First-principles data

Within SevenNet-0 (machine-learned potential), monoclinic Se1 Te3 Zr4 in Pm, monoclinic (remark: doubtful: the cell and its end members may not have kept one structure) is found to have a ΔE_mix vs. Pnma ZrTe and Pnma ZrSe of 29.65 meV atom⁻¹.